Computed values

Calculations on CsYP2O7 [P21/c] with DFT-r2SCAN yield a mean Bader basin volume (Cs) of 37.1 Å³, a mean Bader basin volume (Y) of 12.6 Å³, a mean Bader basin volume (P) of 2.8 Å³ and a mean Bader basin volume (O) of 17.6 Å³.

Calculations on RbNa₂MoO₄ [I4̄2m, tetragonal] with r2SCAN+U yield a mean Bader basin volume (Rb) of 25.4 Å³, a mean Bader basin volume (Na) of 9.3 Å³, a mean Bader basin volume (Mo) of 12.8 Å³ and a mean Bader basin volume (O) of 19.1 Å³.

With DFT-r2SCAN, we obtain for NaTl₂RhF₆ [Fm3̄m, cubic] a mean Bader basin volume (Na) of 7.6 Å³, a mean Bader basin volume (Tl) of 26.3 Å³, a mean Bader basin volume (Rh) of 11.4 Å³ and a mean Bader basin volume (F) of 13.5 Å³.

Calculations on La₅InGa₂ [I4/mcm, tetragonal] with DFT-r2SCAN yield a mean Bader basin volume (La) of 29.1 Å³, a mean Bader basin volume (In) of 42.5 Å³ and a mean Bader basin volume (Ga) of 32.0 Å³.

Calculations on K5SbO4F2 [Amm2] with DFT-r2SCAN yield a mean Bader basin volume (K) of 20.3 Å³, a mean Bader basin volume (Sb) of 13.9 Å³, a mean Bader basin volume (O) of 20.2 Å³ and a mean Bader basin volume (F) of 18.7 Å³.

With r2SCAN+rVV10, we obtain for Y₄GeBi₂Se [P2/m, monoclinic] a mean Bader basin volume (Y) of 16.8 Å³, a mean Bader basin volume (Ge) of 36.5 Å³, a mean Bader basin volume (Bi) of 42.3 Å³ and a mean Bader basin volume (Se) of 34.0 Å³.

With DFT-r2SCAN, we obtain for MnZn₅ [Cm, monoclinic] a mean Bader basin volume (Mn) of 13.1 Å³ and a mean Bader basin volume (Zn) of 14.3 Å³.

With DFT-r2SCAN, we obtain for La2Co2SnGeC [Cm] a mean Bader basin volume (La) of 22.2 Å³, a mean Bader basin volume (Co) of 15.2 Å³, a mean Bader basin volume (Sn) of 26.4 Å³, a mean Bader basin volume (Ge) of 22.9 Å³ and a mean Bader basin volume (C) of 12.8 Å³.

With r2SCAN+rVV10, we obtain for BaCa₃Pd [I4mm, tetragonal] a mean Bader basin volume (Ba) of 40.8 Å³, a mean Bader basin volume (Ca) of 30.3 Å³ and a mean Bader basin volume (Pd) of 64.0 Å³.

With DFT-r2SCAN, we obtain for V₆ZnGa [Amm2, orthorhombic] a mean Bader basin volume (V) of 12.5 Å³, a mean Bader basin volume (Zn) of 15.7 Å³ and a mean Bader basin volume (Ga) of 17.3 Å³.

Calculations on BaY₂PdO₅ [P4/mbm, tetragonal] with DFT-r2SCAN yield a mean Bader basin volume (Ba) of 22.1 Å³, a mean Bader basin volume (Y) of 12.0 Å³, a mean Bader basin volume (Pd) of 15.9 Å³ and a mean Bader basin volume (O) of 12.6 Å³.

Calculations on USiSe [I4/mmm, tetragonal] with DFT-r2SCAN yield a mean Bader basin volume (U) of 20.0 Å³, a mean Bader basin volume (Si) of 20.1 Å³ and a mean Bader basin volume (Se) of 25.1 Å³.